DFT results

HSE06 run on zinc-blende SiGe (space group F-43m), Pd on Si's site, an ordered alloy, charge -1, spin 1/2, about C1 symmetry, nucleus: Ge with 4 Si at 2.40 to 2.41 Å, 6.13 Å from the atom with the most spin (remark: not the lowest state that a search found; the ground state is unsure; sensitive to the k-mesh; rough, as it's sensitive to the k-mesh; the isotropic part lacks core polarization) finished: isotropic ⁷³Ge hyperfine coupling a = -12.9 MHz, axial ⁷³Ge hyperfine coupling b (A∥ = a + 2b) = -1.67 MHz
HISS run on V_O–NH complex near the m-HfO₂(001)/a-SiO₂ interface, 2.0 Å into the amorphous SiO2 from interface 1 (remark: one site in one model; shallow levels aren't counted; includes a wider rearrangement of the stack; a more oxidized form may be more stable) finished: stable charge with the Fermi level at the VBM of monoclinic HfO2 = 4 e, stable charge with the Fermi level at the CBM of monoclinic HfO2 = 0.00 e
RPBE on r2SCAN geometries run on NbB₂ (space group P6/mmm, No. 191), vacancy-mediated migration of antimony, on Nb's site, paired with a vacancy of Nb (remark: not checked against measurements) finished: solute-vacancy binding energy (positive if they attract) = 0.42 eV
harmonic transition-state theory on RPBE//rev-vdW-DF2 run on the reaction SiH(CH3)3* → SiH(CH3)2* + CH3* on Ru(0001) precovered with 3.1 Me-amd per nm², 1.59 nm² cell, Me-amd: N,N'-dimethylacetamidinate (remark: the barrier may be too high, as the path starts above the reactants' lowest state; the barrier may be too low, as DFT didn't follow the whole path; may be too fast, as any rise to the separated fragments isn't counted; the reactant is unbound in this method, so this means little) finished: log10 of the forward rate constant in s⁻¹ (200 °C) = -24.7, log10 of the forward rate constant in s⁻¹ (300 °C) = -18.2, log10 of the forward rate constant in s⁻¹ (400 °C) = -13.7